Within HSE06 ΔSCF, an O atom (bonded to 3 Al at 1.73 to 2.06 Å; 4.7 Å from the defect's centre; 4.2 Å into the amorphous Al2O3 from the other interface) at an O vacancy (charge 0; 3.3 Å into the amorphous Al2O3 from the interface) in a stack of bilayer of a-Al2O3 on top of a-In3GaZn2O8 (remark: atoms' shifts narrowly missed their lab check; one small model of the interface) is found to have an O 1s BE shift (reference: mean peak position inside the amorphous Al2O3, defect absent) of -0.60 eV.
Within r²SCAN ΔSCF, the (Sr_Hf + C_O) complex in monoclinic HfO2 (charge +2, on the O site with 3 Hf at 2.04 to 2.14 Å, atom: O with 1 C at 1.30 Å, 2 Hf at 2.17 to 2.41 Å and 1 Sr at 2.36 Å, 1.3 Å from the defect) (remark: such values missed their lab check) is found to have an O 1s core-level shift relative to the same site in the perfect crystal of 3.27 eV, an O 1s BE shift referenced to the mean over O sites in the pristine host of 3.03 eV, an initial-state contribution to the O 1s core-level shift relative to the same site in the perfect crystal of 2.77 eV and a final-state contribution to the O 1s core-level shift relative to the same site in the perfect crystal of 0.50 eV.
An O atom (bonded to 1 Si at 1.57 Å and 1 Hf at 1.99 Å with an angle of 127°; 2.5 Å from the defect's centre; 0.3 Å into the amorphous HfO2 from the SiO2/HfO2 interface nearest the channel's upper face) at an O vacancy (charge 0; 2.7 Å into the amorphous HfO2 from the SiO2/HfO2 interface nearest the channel's upper face) in a stack of HfO2/SiO2 on a (001)-oriented silicon substrate was studied in PBEsol ΔSCF on HSE06 geometries (remark: atoms' shifts narrowly missed their lab check; one small model of the interface; a final state kept from drawing electrons into an empty level; includes this model's interface dipole), where its O 1s core-level shift relative to the mean binding energy inside the defect-free amorphous SiO2 on the channel's upper face equals -1.46 eV, its initial-state effect on the O 1s core-level shift relative to the mean O 1s line of pristine amorphous SiO2 on the channel's upper face equals -0.85 eV and its relaxation (final-state) component of the O 1s BE shift with respect to the mean line in the undefected amorphous SiO2 on the channel's upper face equals -0.61 eV.
An O atom (in CO2; bonded to C; accepting 2 H bonds from N) of reacted CO2 (turned into CHNO2 (with NH from the slab, on Ti)) on NH-terminated TiN(111) (1 ML of NH on the sites of the next N layer) (coverage 1.08 per nm²) was studied in PBEsol ΔSCF on r²SCAN+rVV10 geometries (remark: not checked against measurements; an idealized termination; other products may be lower), where its O 1s binding energy shift relative to O bonded to C in gas-phase CO2 (work function of the adsorbate-free surface added) equals -7.92 eV.
F on O's site next to Sr on La's site in rhombohedral LaAlO3 in R-3c (charge 0, atom: O with 2 Al at 1.89 Å, 3 La at 2.57 to 2.76 Å and 1 Sr at 2.61 Å, 2.6 Å from the defect) was studied in HSE06 ΔSCF on r²SCAN geometries (remark: such values missed their lab check), where its ΔBE(O 1s) vs. defect-free bulk equals -0.10 eV.
Within HSE06 ΔSCF on r²SCAN+rVV10 geometries, an O atom (in ClMoO2; bonded to Mo) of reacted MoO2Cl2 (split into ClMoO2 (on Ga and O) and Cl (on Ga)) on beta-Ga2O3 (010) (clean surface) (coverage 0.73 per nm²) (remark: not checked against measurements; the surface is metastable, as it has a lower form; other products may be lower; less sure, as electrons probably drifted into a level that the hole pulls down) is found to have an O 1s binding energy shift relative to O bonded to Mo in gas-phase MoO2Cl2 of -1.44 eV.
An O atom (bonded to 3 Al at 1.80 to 1.82 Å; 2.4 Å from the defect's centre; 3.9 Å into the amorphous Al2O3 from the other interface) at an O vacancy (charge 0; 5.1 Å into the amorphous Al2O3 from the interface) in a stack of bilayer of a-HfO2 on top of a-Al2O3 was studied in r²SCAN ΔSCF on HSE06 geometries (remark: atoms' shifts narrowly missed their lab check; one small model of the interface), where its O 1s BE shift (reference: mean peak position inside the amorphous Al2O3, defect absent) equals -0.01 eV.
Within r²SCAN ΔSCF on r²SCAN+rVV10 geometries, an O atom (in C6H17HfN2O; bonded to H and Hf; accepting 2 H bonds from O) of the adsorbed product of the step O-Hf(NEtMe)3* + H2O → O-Hf(NEtMe)2(OH)* + HNEtMe (earlier: Hf(NEtMe)4 binds at O-H and loses NEtMe as HNEtMe) on amorphous Ta2O5 with 4.7 OH per nm² (coverage 0.79 per nm²) (remark: not checked against measurements; one small patch, and a learned potential made the glass; the surface is metastable, as it has a lower form; the product may have lower forms) is found to have a ΔBE(O 1s) vs. gas-phase H2O (reference O bonded to 2 H) of -3.74 eV, a ΔBE_initial(O 1s) vs. O bonded to 2 H in H2O(g) of -0.65 eV and a final-state relaxation contribution to the O 1s chemical shift from oxygen bonded to 2 hydrogen atoms in the free H2O molecule of -3.09 eV.
Within CCSD(T) with a fixed core hole on r²SCAN+rVV10 geometries, an O atom (bonded to S; one of 2 alike) of gaseous methanesulfonic acid (MeSO3H) (isolated molecule) is found to have a ΔBE(O 1s) vs. gas-phase H2O (reference O bonded to 2 H) of -1.39 eV.
An O atom (bonded to C, and to Si of the surface; accepting an H bond from O) of intact adsorbed hexafluoroacetylacetone (enol) on beta-Si3N4 (0001) (clean surface) (coverage 0.67 per nm²) was studied in HSE06 ΔSCF on r²SCAN+rVV10 geometries (remark: not checked against measurements; the surface is metastable, as it has a lower form; at best metastable, as a reacted form is lower), where its ΔEB(O 1s) vs. O bonded to C in gas-phase Hhfac equals -0.75 eV.
Within HSE06 ΔSCF, an O atom (bonded to 3 Zr at 2.12 to 2.21 Å; 1.9 Å from the defect's centre; 3.3 Å into the amorphous ZrO2 from the interface) at an O vacancy (charge 0; 4.2 Å into the amorphous ZrO2 from the interface) in a stack of bilayer of a-ZrO2 on top of a-Al2O3 (remark: atoms' shifts narrowly missed their lab check; one small model of the interface; includes a wider rearrangement of the stack) is found to have an O 1s BE shift (reference: mean peak position inside the amorphous ZrO2, defect absent) of -0.68 eV.
Within HSE06 ΔSCF, an O atom (bonded to 1 Si at 1.64 Å and 2 Hf at 2.30 to 2.31 Å; 3.3 Å from the defect's centre; 0.9 Å into the amorphous HfO2 from the interface) at interstitial H (charge +1; 0.9 Å into the amorphous SiO2 from the interface) in a stack of amorphous HfO2 on amorphous SiO2 (remark: atoms' shifts narrowly missed their lab check; one small model of the interface) is found to have a change in the same atom's O 1s binding energy on introducing the defect of 0.25 eV.
An O atom (neighbours In at 2.16 Å (which has 5 O), In at 2.21 Å (6 O), In at 2.27 Å (6 O), In at 2.29 Å (6 O)) in amorphous In-Zn oxide (In:Zn = 5:1) (defect-free, quenched sample 4) was studied in LAK ΔSCF on r²SCAN geometries (remark: not checked against measurements; a learned potential made the glass), where its O 1s XPS binding energy shift vs. the mean over O atoms in the defect-free film equals 0.04 eV.
An O atom (bonded to 1 W at 1.81 Å and 1 Zn at 1.98 Å with an angle of 145°; bonded to the added W; 1.4 Å into the amorphous InGaZn4O7 from the interface) at W on Zn's site with added H (charge +5; 1.9 Å into the amorphous InGaZn4O7 from the interface) in a stack of bilayer of a-Al2O3 on top of a-InGaZn4O7 was studied in PBEsol ΔSCF on HSE06 geometries (remark: atoms' shifts narrowly missed their lab check; one small model of the interface; includes a wider rearrangement of the stack; an unsure alignment), where its O 1s BE shift (reference: mean peak position inside the amorphous InGaZn4O7, defect absent) equals 1.02 eV, its initial-state (IS) core-level shift ΔEIS of O 1s, with the mean binding energy inside the defect-free amorphous InGaZn4O7 taken as zero equals 1.07 eV and its core-hole screening part of the oxygen 1s XPS peak shift from the mean position inside the defect-free amorphous InGaZn4O7 layer equals -0.05 eV.
Within r²SCAN ΔSCF on HSE06 geometries, an O atom (bonded to 2 Ga at 1.85 Å and 1 Zn at 1.92 Å; 2.8 Å from the defect's centre; 1.4 Å into the amorphous InGa3Zn2O8 from the interface) at interstitial O (charge -2; 0.8 Å into the amorphous InGa3Zn2O8 from the interface) in a stack of bilayer of a-Al2O3 on top of a-InGa3Zn2O8 (remark: atoms' shifts narrowly missed their lab check; one small model of the interface; includes a wider rearrangement of the stack; atoms move off their sites) is found to have a change in the same atom's O 1s binding energy on introducing the defect of -0.48 eV.
An O atom (bonded to C, and to In of the surface; accepting an H bond from O) of intact adsorbed acetylacetone (enol) on pristine bixbyite-type In2O3(111) (coverage 0.56 per nm²) was studied in r²SCAN ΔSCF on r²SCAN+rVV10 geometries (remark: not checked against measurements; at best metastable, as a reacted form is lower), where its O 1s binding energy shift relative to O bonded to C in gas-phase acetylacetone equals -0.99 eV, its initial-state part of the O 1s shift (relative to O bonded to C in gaseous Hacac) equals 0.37 eV and its final-state relaxation contribution to the O 1s core-level shift, referenced to O bonded to C in the free Hacac molecule equals -1.36 eV.
An O atom (bonded to 2 Si at 1.61 to 1.66 Å with an angle of 140°; 3.8 Å from the defect's centre; at the interface) at a Si dangling bond (backed by three Si, a centre of the Pb family) (charge 0; spin moment 1 μB; 1.6 Å into the Si from the interface) in a stack of SiO2 on Si(111) (model 2) was studied in PBEsol ΔSCF on HSE06 geometries (remark: atoms' shifts narrowly missed their lab check; one small model of the interface; the mean of any spin-split line), where its O 1s BE shift (reference: mean peak position inside the amorphous SiO2, defect absent) equals -1.02 eV.
Within HSE06 ΔSCF on r²SCAN geometries, an O atom (neighbours Zn at 1.87 Å (which has 3 O), Zn at 1.98 Å (4 O), Zn at 2.04 Å (4 O), Zn at 2.07 Å (5 O); 2.93 Å from the defect) at an O vacancy (charge +2; the missing O was bonded to 2 Ga and 1 Zn; nearest metals Ga at 1.4 Å, Zn at 2.2 Å, Ga at 2.5 Å, Zn at 2.7 Å and Zn at 2.8 Å) in amorphous In-Ga-Zn-O (In:Ga:Zn = 2:1:3) (remark: not checked against measurements; a learned potential made the glass; includes a lasting rearrangement of the glass; without the cell's charged background, about 0.2 eV higher per unit of positive charge) is found to have an O 1s XPS binding energy shift vs. the mean over O atoms in the defect-free film of 0.71 eV.
Within PBEsol ΔSCF on r²SCAN+rVV10 geometries, a surface O atom (bonded to 3 La, and to C of the adsorbate; 0.4 Å above the adsorbate-free surface's top heavy atom) beside intact adsorbed acetylacetone (enol) on hexagonal La2O3 with a bare (0001) surface (coverage 0.83 per nm²) (remark: its lab check passed, but had no case like this; the substrate's O line converged slowly; at best metastable, as a reacted form is lower; a little less sure, as it converged slowly) is found to have an oxygen 1s core-electron binding energy shift (ΔCEBE) from the same level in the substrate of 1.91 eV.
An O atom (bonded to 1 H at 0.96 Å and 2 Hf at 2.13 to 2.18 Å; bonded to the added H; 2.3 Å into the amorphous HfO2 from the interface) at an O vacancy with added H (charge +1; 1.7 Å into the amorphous HfO2 from the interface) in a stack of Si(001)–HfO2 interface was studied in HSE06 ΔSCF (remark: atoms' shifts narrowly missed their lab check; one small model of the interface; atoms move off their sites; the passivant doesn't stay bonded at the defect), where its change in the same atom's O 1s binding energy on introducing the defect equals 2.46 eV.
An O atom (bonded to 3 Si at 1.76 to 1.78 Å; 5.0 Å from the defect's centre; 5.9 Å into the amorphous SiO2 from the interface) at an O vacancy (charge +2; 2.7 Å into the amorphous SiO2 from the interface) in a stack of SiO2 (amorphous) on MoS2 (monolayer) was studied in r²SCAN ΔSCF on HSE06+D3(BJ) geometries (remark: atoms' shifts narrowly missed their lab check; one small model of the interface; atoms move off their sites; not converged with the cell's size), where its change in the same atom's O 1s binding energy on introducing the defect equals 3.41 eV.
Within LAK ΔSCF on r²SCAN geometries, the O atom (of those within 4 Å) whose 1s level changes most at an O vacancy holding one H (charge -1; with two electrons trapped on metals) in amorphous In-Ga-Zn oxide (In:Ga:Zn = 3:1:1) (remark: not checked against measurements; a learned potential made the glass; without the cell's charged background, about 0.2 eV higher per unit of positive charge; most sites may ionize in a larger cell; some sites aren't minima in HSE06; some sites include a lasting rearrangement of the glass; most sites are probably less stable than at charge +1) is found to have an average O 1s binding energy of the 3 sites bonded to 3 In and 1 Ga minus the average for O in the defect-free film of 0.22 eV, an average O 1s binding energy of the 5 sites bonded to 3 In and 1 Zn minus the average for O in the defect-free film of -0.41 eV and an avg. ΔBE(O 1s) (3 sites bonded to 4 In, vs. mean O BE of the defect-free film) of -0.65 eV.
Within HSE06 ΔSCF on r²SCAN geometries, the (La_Zr + Ga_Hf) complex in HfZrO4 in Pc, #7 (polar orthorhombic phase, Hf and Zr in alternate (001) planes, charge -2, atom: O with 1 Hf at 2.03 Å and 2 Zr at 2.11 to 2.12 Å, 2.7 Å from the defect) (remark: such values missed their lab check) is found to have an O 1s core-level shift relative to the same site in the perfect crystal of -0.89 eV and an O 1s BE shift referenced to the mean over O sites in the pristine host of -0.65 eV.
Within LAK ΔSCF on r²SCAN geometries, an O atom (neighbours Ga at 1.80 Å (which has 4 O), Ga at 1.83 Å (5 O), Zn at 2.07 Å (4 O)) in amorphous Ga-Zn mixed oxide with a molar Ga-to-Zn ratio of 5:1 (defect-free, quenched sample 4) (remark: not checked against measurements; a learned potential made the glass) is found to have an O 1s XPS binding energy shift vs. the mean over O atoms in the defect-free film of -0.15 eV.